low-density amorphous InGaZnO4 (4.75 g/cm³), In atom (bonded to 5 O; 3.60 Å from the defect) at an O vacancy holding one H (charge +1; as H on metal; the missing O was bonded to 2 Ga and 1 Zn; nearest metals Zn at 2.0 Å, Ga at 2.5 Å, Ga at 3.3 Å, In at 3.6 Å and In at 3.7 Å) by LAK on r2SCAN geometries (remark: such values missed their lab check, which had only other elements; a learned potential made the glass; includes a lasting rearrangement of the glass) -> quadrupole coupling constant C_Q of ¹¹⁵In 86 MHz
non-crystalline In-Zn oxide of metal composition In:Zn = 1:3, In atom (bonded to 6 O at 2.15 to 2.22 Å), pristine structure from quench run 1 by HSE06 on r2SCAN geometries (remark: such values missed their lab check, which had only other elements; a learned potential made the glass) -> quadrupole coupling constant C_Q of ¹¹⁵In 83 MHz